Computed values

## clean α-Al2O3(0001) surface, ordered monolayer of the sulfonic acid C10H5F17O3S (R-SO3H → RSO3* + H*, R = 1H,1H,2H,2H-perfluorodecyl, H* on a surface anion), molecules packed at 3.41 per nm², 2 to a cell
optB88-vdW on rev-vdW-DF2 geometries results
remark: this kind of calculation missed its lab check; such changes were mostly too negative
WF shift vs. uncoated substrate (flat-band vacuum-level step): 0.94 eV